Simulation summary

DFT-r2SCAN gives Ni$_{4}$Ir$_{3}$ (space group I4/mmm) a smallest nickel–nickel separation d$_{min}$ of 2.49 Å and a Ni–Ir nearest-neighbor distance of 2.58 Å.
r2SCAN+rVV10 gives Ge$_{7}$F$_{16}$ (space group Cc) a Ge–F nearest-neighbor distance of 1.79 Å.
DFT-r2SCAN predicts that BaGaSiH (space group P3m1) has a Ga–H nearest-neighbor distance of 1.73 Å, a Ga–Si nearest-neighbor distance of 2.51 Å and a Ba–H nearest-neighbor distance of 2.56 Å.
r2SCAN+rVV10 predicts that C$_{13}$H$_{14}$N$_{2}$O$_{4}$S$_{2}$ (space group P2$_{1}$) has a H–N nearest-neighbor distance of 1.02 Å, a C–H nearest-neighbor distance of 1.08 Å, a smallest carbon–carbon separation d$_{min}$ of 1.39 Å and an O–S nearest-neighbor distance of 1.44 Å.
DFT-r2SCAN gives Pd$_{7}$InSi$_{2}$ (space group I4/mmm) a Pd–Si nearest-neighbor distance of 2.41 Å and a Pd–In nearest-neighbor distance of 2.81 Å.
DFT-r2SCAN predicts that EuAu (space group Pnma) has a smallest gold–gold separation d$_{min}$ of 2.98 Å and a Eu–Au nearest-neighbor distance of 3.16 Å.
DFT-r2SCAN predicts that BaMgZn$_{2}$F$_{8}$ (space group P-1) has a Zn–F nearest-neighbor distance of 1.92 Å, a Mg–F nearest-neighbor distance of 1.97 Å and a Ba–F nearest-neighbor distance of 2.57 Å.
DFT-r2SCAN gives Rh$_{2}$Cu$_{2}$Zn$_{3}$ (space group R-3m) a Cu–Zn nearest-neighbor distance of 2.52 Å and a Rh–Zn nearest-neighbor distance of 2.54 Å.
DFT-r2SCAN predicts that La3Pt2Si3 (space group Cmcm) has a smallest silicon–silicon separation d$_{min}$ of 2.37 Å, a Pt–Si nearest-neighbor distance of 2.48 Å, a La–Pt nearest-neighbor distance of 3.08 Å and a La–Si nearest-neighbor distance of 3.12 Å.
r2SCAN+rVV10 predicts that PbO (space group Pnma) has a Pb–O nearest-neighbor distance of 2.22 Å.
DFT-r2SCAN predicts that Sc$_{3}$NiRu$_{2}$ (space group Cmmm) has a Sc–Ru nearest-neighbor distance of 2.72 Å and a Sc–Ni nearest-neighbor distance of 2.76 Å.
DFT-r2SCAN predicts that ScTa$_{4}$B$_{6}$ (space group Cmmm) has a smallest boron–boron separation d$_{min}$ of 1.83 Å, a Ta–B nearest-neighbor distance of 2.38 Å and a Sc–B nearest-neighbor distance of 2.46 Å.
DFT-r2SCAN gives Ru$_{2}$Ir$_{3}$ (space group C2/c) a smallest iridium–iridium separation d$_{min}$ of 2.66 Å and a Ru–Ir nearest-neighbor distance of 2.67 Å.
r2SCAN+U gives FrMn$_{4}$O$_{8}$ (space group C2/m) a Mn–O nearest-neighbor distance of 1.88 Å and a Fr–O nearest-neighbor distance of 3.16 Å.
DFT-r2SCAN predicts that Ba$_{2}$Pd$_{6}$CuSb (space group C2/m) has a Pd–Cu nearest-neighbor distance of 2.56 Å, a Pd–Sb nearest-neighbor distance of 2.60 Å and a Ba–Pd nearest-neighbor distance of 3.25 Å.
r2SCAN+rVV10 predicts that ordered HgI$_{0.5}$Br$_{0.5}$ (space group I4mm) has a smallest mercury–mercury separation d$_{min}$ of 2.60 Å, a Hg–Br nearest-neighbor distance of 2.61 Å and a Hg–I nearest-neighbor distance of 2.74 Å.